crystal, symmetry, theory, remark, me* [m₀]
ordered Sc0.2Al0.8N, I-4m2, HSE06, -, 0.46
copper cadmium scandium sulfide CuCdScS3, Cm, r2SCAN, doubtful, 0.38
CdZnLi2Rb2Se4, C222, AM05, -, 0.19
barium strontium tin telluride BaSrSnTe3, C2/m, PBEsol, -, 0.24
radium aluminum hydride RaAl2H6, R3m, N12, -, 0.62
Al4InAsPSb3, Cm, revTPSS, -, 0.32
ordered AlP0.6As0.4, R3m, PBEsol, -, 0.32
Ga3AlP2Sb2, Cmm2, PBEsol, doubtful: the gap is so narrow that the bands may be inverted, 0.06
Ga6ScAlO12, R-3, r²SCAN+D3(BJ)-ATM, -, 0.30
Ag2B2TeS2Se, C2, LDA, -, 0.31
sodium indium phosphide Na3InP2, Ibam, HLE17, -, 0.20
magnesium cadmium zinc selenide MgCdZnSe3, Cm, r²SCAN+D3(BJ), -, 0.15